DFT results

Q: What does DFT (LDA) give for Sn2W2S3Se5 (P3m1) (at a pressure of 6 GPa)?
A: The electronic density of states near the Fermi level (within about 0.4 eV) is 0.300 states/eV per atom.

Q: What does WC give for ReMo3S8 (P-6m2)?
A: The electronic density of states near the Fermi level (within about 0.4 eV) is 0.249 states/eV per atom.

Task: estimate the DFT (LDA) result for WTaSe4 (P-3m1) (under uniaxial strain of -1.6% in the [1-100] direction).
Answer: electronic density of states near the Fermi level (within about 0.4 eV) 0.343 states/eV per atom

Q: What does DFT-PBEsol give for HfZrSi2 (P21/c) (-3% uniaxial strain along [001])?
A: The electronic density of states near the Fermi level (within about 0.4 eV) is 0.295 states/eV per atom, the strain energy Es is 11.35 meV/atom and the uniaxial stress σ (positive in tension) is -7.215 GPa.

Q: What does DFT (r2SCAN) give for KLuAg8Sb4 (C2/m) (at 6 GPa)?
A: The electronic density of states near the Fermi level (within about 0.4 eV) is 0.166 states/eV per atom.

Task: estimate the DFT-PBEsol result for VTiO4 (Pc) (-2.25% strain along the [010] axis, no transverse cell relaxation) (remark: doubtful: the cell's symmetry or starting geometry may have kept it from a lower structure).
Answer: electronic density of states near the Fermi level (within about 0.4 eV) 0.419 states/eV per atom, spin polarization near EF 82.92 %, largest atomic spin magnetic moment 0.722 Bohr magnetons, strain energy Es 5.862 meV/atom and uniaxial stress σ (positive in tension) -5.762 GPa

Task: estimate the AM05+U result for cobalt orthosilicate (Fd-3m) ((001) plane strained biaxially by +3%) (remark: doubtful: the average over energy may be far from the value at the Fermi level itself, and can even change the other way).
Answer: electronic density of states near the Fermi level (within about 0.4 eV) 0.399 states/eV per atom

Q: What does DFT (LDA) give for ordered CuS0.5Te0.5 (Cm)?
A: The electronic density of states near the Fermi level (within about 0.4 eV) is 0.719 states/eV per atom.

Q: What does DFT-PBEsol give for ordered Hf0.5Zr0.5Si2 (Pmma) ((010) plane strained biaxially by -0.5%)?
A: The electronic density of states near the Fermi level (within about 0.4 eV) is 0.249 states/eV per atom.

Task: estimate the PBE+D4 result for hexagonal copper(II) selenide.
Answer: electronic density of states near the Fermi level (within about 0.4 eV) 0.336 states/eV per atom

Task: estimate the DFT (LDA) result for PdTeSe (P21/c) (under uniaxial strain of -0.8% in the [001] direction).
Answer: electronic density of states near the Fermi level (within about 0.4 eV) 0.553 states/eV per atom

Task: estimate the DFT-PBE result for Al4W (Cm) (+1% biaxial strain parallel to (010), zero out-of-plane strain) (remark: doubtful).
Answer: electronic density of states near the Fermi level (within about 0.4 eV) 0.285 states/eV per atom